First-principles data

A Sb(Si)-C(Si) pair in elemental silicon (Si) (net charge -1, Cs with pseudo-C3v symmetry) was studied in r2SCAN, where its mean distance from C to 3 Si neighbours (for the defect's C, 64-site cell, one k-point) equals 1.892 Å and its net spin moment equals 0 μB.
the reaction RhCl(PF3)2* + Si* → Rh(PF3)2* + SiCl* on Rh(111) was studied in optB88-vdW//rev-vdW-DF2 (remark: the same calculation in rev-vdW-DF2 missed its lab check; the saddle is only one stage's, and another may be higher; DFT didn't follow the whole path), where its activation barrier from the separately adsorbed reactants equals 0.28 eV.
ZrO2, tetragonal, S.G. P42/nmc, 12.5% of cation sites occupied by Ge (cell and ions relaxed to zero stress, single Zr28Ge4O64 SQS cell) was studied in LDA (remark: the same calculation in r2SCAN+rVV10 missed its lab check; the tetragonal cell is distorted, and is tetragonal only on average), where its mean static permittivity (at fixed strain) equals 35.2, its lowest principal static permittivity (at fixed strain) equals 19.8, its middle principal static permittivity (at fixed strain) equals 40.5 and its highest principal static permittivity (at fixed strain) equals 45.2.
Within LAK on r2SCAN geometries, an In atom (bonded to 6 O at 2.13 to 2.31 Å) in a-InGaO (In:Ga = 1:2) (non-defective cell, melt-quench realization 1) (remark: such values missed their lab check, which had only other elements; a learned potential made the glass; the sign means little, as η is near 1) is found to have a quadrupole coupling C_Q of ¹¹⁵In of 153 MHz.